Simulation summary

[HSE06] ordered Hf0.5Zr0.5O2 in Pc, monoclinic, titanium dopant on a hafnium site (Ti_Hf), polar orthorhombic phase, Hf and Zr in alternate (001) planes, charge +1, spin 1/2, about C1 symmetry, nucleus: Ti with 7 O at 1.89 to 2.30 Å, part of the defect, 2.14 Å from the atom with the most spin (remark: a lower, rearranged state exists): spin density integrated over the atom's Voronoi cell = -0.040 electrons, s-orbital spin population in the atom's PAW sphere = -0.002 electrons, Np↑ − Np↓ in the atom's PAW sphere = -0.003 electrons, integrated d spin density inside the atomic PAW sphere = -0.038 electrons
[rev-vdW-DF2] SiHCH3 adsorbed on Si-terminated TaSi2(10-12) (remark: the surface itself rearranges): Bader net charge Q_ads = -0.24 e, ΔWF on adsorption, 1.53 nm² per adsorbate = -0.28 eV, highest harmonic vibrational frequency of the adsorbate = 3033 cm^-1